Calculated properties

r²SCAN+rVV10 run on tetragonal BaCa2PSb (#99) (remark: without LO-TO splitting) finished: highest-frequency Γ mode without LO–TO splitting = 325 cm-1
r2SCAN meta-GGA run on Ag6ZrF12 (R-3) (remark: may be too low, without LO-TO splitting) finished: high-frequency edge of the phonon DOS = 579 cm-1
r2SCAN meta-GGA run on CaAgP (Pnma), at 300 K finished: frequency below which phonons contribute 50% of κ_L = 43 cm-1, frequency below which phonons contribute 90% of κ_L = 198 cm-1
r²SCAN+rVV10 run on triclinic Au2InSbSe4 (#1), at 300 K finished: median phonon mean free path for heat conduction = 11 nm, median speed of heat-carrying phonons = 1.3 km s⁻¹, median phonon scattering time for heat-carrying modes = 7.9 ps